* short-circuited capacitor of tetragonal P4mm PbZr0.5Ti0.5O3(001) with TiN(001) electrodes, 17 cation planes thick, ending in PbO, ordered alloy, rock-salt TiN strained to fit the film, abrupt single-domain model, planes counted from the interface that the polarization points away from: r2SCAN+rVV10 (remark: not checked against measurements; the electrode is strained by up to 5.5%) polar cation–anion off-centring along the film normal in cation layer 13 0.51 angstrom, polar cation–anion off-centring along the film normal in cation layer 14 0.38 angstrom, polar cation–anion off-centring along the film normal in cation layer 15 0.49 angstrom, polar cation–anion off-centring along the film normal in cation layer 16 0.41 angstrom, polar cation–anion off-centring along the film normal in cation layer 17 0.26 angstrom